Simulation summary

When cubic Y<sub>2</sub>AuMg (Fm-3m) (constrained to the Y<sub>2</sub>AuZn lattice) is calculated with r2SCAN, the density of states within about 0.2 eV of the Fermi level is 0.659 states/eV per atom, the mean Fermi velocity is 4.234 10⁵ m/s, the shear modulus (Hill average) is 33.72 GPa, the Young's modulus (Hill average) is 89.81 GPa, the elastic constant C11 is 115.2 GPa and the elastic constant C12 is 75.77 GPa.

When orthorhombic Rb<sub>4</sub>Mg<sub>2</sub>SnSi (Amm2) is calculated with PBEsol+D3(BJ), the volume is 36.9 Å³ per atom.

When tetragonal Ba<sub>2</sub>Ca<sub>2</sub>Sb<sub>2</sub>Se (I4/mmm) is calculated with r2SCAN, the volume is 37.4 Å³ per atom.

We ran LDA on trigonal Ag<sub>2</sub>CeN<sub>2</sub> (P-3m1) and found that its density of states within about 0.2 eV of the Fermi level is 0.201 states/eV per atom.

We ran PBEsol+DMFT on Pd6NiAg (P4/mmm) (+1% uniaxial strain along [001], other dimensions held) and found that its calculated band gap is 0.00 eV.

When ferroelectric lithium metatantalate (R3c) (uniaxially strained by +1% along [1-100]) is calculated with HSE06, the calculated smallest direct gap is 5.304 eV, the hole mass (harmonic mean over directions) is 2.256 m_e, the energy relative to the unstrained cell is 0.563 meV/atom and the uniaxial stress, positive in tension is 2.125 GPa. As measured, unstrained LiTaO3 (R3c) has a smallest direct gap of 4.9 eV (298 K).

We ran HSE06+D3(BJ) on trigonal TaW<sub>3</sub>S<sub>7</sub>Te (P3m1) and found that its density of states within about 0.4 eV of the Fermi level is 0.162 states/eV per atom.

We ran SevenNet-0 (machine-learned potential) on rhombohedral magnesium gallium sulfide (MgGa<sub>2</sub>S<sub>4</sub>) (R3m) and found that its formation energy is -0.80 eV per atom.

When La2PdZnSb2O2 (P-4m2) is calculated with MACE-MPA-0 (machine-learned potential) (remark: without LO-TO splitting), the highest zone-center phonon frequency is 378 cm⁻¹.

We ran LDA on triclinic C<sub>16</sub>H<sub>8</sub>F<sub>6</sub>O<sub>6</sub>S<sub>2</sub> (P-1) (at 1.5 GPa) (remark: doubtful) and found that its hole mass (harmonic mean over directions) is 2.478 m_e.

We ran PBEsol on orthorhombic Hf<sub>2</sub>SiNi<sub>4</sub>Ge<sub>4</sub> (Immm) and found that its bulk modulus is 153 GPa.

We ran rVV10 on CH4N2Se (P21212) and found that its mean electron effective mass is 1.23 electron masses.